{"compound": "monoclinic zirconia", "system": "nearest-neighbor Y_Zr–C_O pair, charge +2, spin 1/2, on the O site with 3 Zr at a mean 2.09 Å, about C1 symmetry, nucleus: Zr with 6 O at 2.04 to 2.32 Å and 1 C at 2.54 Å, 2.54 Å from the atom with the most spin", "method": "DD-PBE0 on HSE06 geometries", "remark": "the isotropic part lacks core polarization", "axial ⁹¹Zr hyperfine coupling b (A∥ = a + 2b) [MHz]": -7.31}